DFT results

PBE predicts that LaTaO<sub>4</sub> (lanthanum tantalate) (P-4m2) (remark: doubtful: it includes the strain energy of another functional's geometry) has a ΔH<sub>f</sub> of -2.88 eV atom⁻¹.
MACE-MPA-0 (machine-learned potential) predicts that TaZr (R-3m) has a ΔH<sub>f</sub> of 0.25 eV atom⁻¹.
LDA gives Au<sub>2</sub>Zr (I4/mmm) (remark: doubtful: it includes the strain energy of another functional's geometry) a ΔH<sub>f</sub> of -0.63 eV atom⁻¹.
PBE gives AsGaMo<sub>6</sub> (Pm-3) a ΔH<sub>f</sub> of -0.11 eV atom⁻¹.
WC gives CaCdO<sub>6</sub>Sn<sub>2</sub> (R3) (remark: doubtful: it includes the strain energy of another functional's geometry) a ΔH<sub>f</sub> of -1.92 eV atom⁻¹.
PBE gives GeO<sub>4</sub>Sn (Cmmm) a ΔH<sub>f</sub> of -1.58 eV atom⁻¹.
PET-OMat-S (machine-learned potential) gives AlGa<sub>3</sub>In<sub>2</sub>Sb<sub>6</sub> (Pmm2) a ΔH<sub>f</sub> of -0.12 eV atom⁻¹.
PBEsol predicts that Al<sub>3</sub>As<sub>2</sub>Ga<sub>3</sub>N<sub>3</sub>P (P31m) has a ΔH<sub>f</sub> of -0.31 eV atom⁻¹.